Formula & System & Theory & Remark & Shortest bond length Al-O [Å] & Longest bond length Al-O [Å] \\
\hline
pristine (0001) facet of α-phase Al2O3 & surface Al atom (bonded to 5 O; 1.7 Å below the adsorbate-free surface's top heavy atom) beside the adsorbed product of the step WF5* → WF4* + F* (earlier: WF6 dissociates at its bond to F), surface coverage 0.73 nm⁻² & r²SCAN+rVV10 & the product may have lower forms & 1.73 & 2.04 \\